First-principles data

| compound | case | theory | remark | result |
|---|---|---|---|---|
| free monolayer of h-BN | one impact of a neutral 5 eV O atom, incident along the normal, on a line that passes 0.71 Å from B at the top and 0.73 Å from N at the top, slab at 0 K, at the moment of the greatest force on the projectile | r2SCAN molecular dynamics | one trajectory, not a mean | force on the projectile 21.2 eV/Å; distance from the projectile to the nearest B atom 1.19 Å; depth of the projectile (below the host's highest atom, negative above it) -0.96 Å |
| bare amorphous Al2O3 | one impact of a neutral 25 eV Ar atom, incident along the normal, aimed at a point 0.1 Å from the highest Al atom, on a line that passes 0.10 Å from Al 0.5 Å below the top and 1.69 Å from O at the top, slab at 0 K, at the moment of the greatest force on the projectile | r2SCAN molecular dynamics | one trajectory, not a mean; a learned potential made the glass | force on the projectile 49.9 eV/Å; distance from the projectile to the nearest Al atom 1.48 Å; depth of the projectile (below the host's highest atom, negative above it) -0.83 Å; kinetic energy of the projectile 6.23 eV |
| rearranged a-Si3N4 slab with NH2 and NH species | one impact of a neutral 25 eV Cl atom, perpendicular impact, aimed 1.12 Å laterally from a N atom 4.2 Å beneath the top and 0.41 Å from a Si atom 5.2 Å beneath the top, 0 K slab, at the instant of greatest force on the projectile | r2SCAN molecular dynamics | one trajectory, not a mean; a learned potential made the glass | force on the projectile 27.8 eV/Å; distance from the projectile to the nearest Si atom 1.63 Å; depth of the projectile (below the host's highest atom, negative above it) 3.85 Å; kinetic energy of the projectile 8.11 eV |
| initially bare Si(100), with buckled dimers (p(2×2)), after adding 13.5 F per nm² | one impact of a neutral 25 eV Xe atom, incident along the normal, on a line that passes 0.72 Å from F 1.0 Å above the top and 1.81 Å from Si 0.2 Å below the top, slab at 0 K, at the moment of the greatest force on the projectile | r2SCAN molecular dynamics | one trajectory, not a mean | force on the projectile 13.7 eV/Å; distance from the projectile to the nearest F atom 1.94 Å; depth of the projectile (below the host's highest atom, negative above it) -2.33 Å |
| free sheet of graphene | one impact of a neutral 25 eV Xe atom, incident along the normal, aimed at a point 0.1 Å from the highest C atom, on a line that passes 0.10 Å from C at the top and 1.36 Å from C at the top, slab at 0 K, at the moment of the greatest force on the projectile | r2SCAN molecular dynamics | one trajectory, not a mean | force on the projectile 16.8 eV/Å; distance from the projectile to the nearest C atom 2.15 Å; depth of the projectile (below the host's highest atom, negative above it) -1.50 Å; kinetic energy of the projectile 11.32 eV |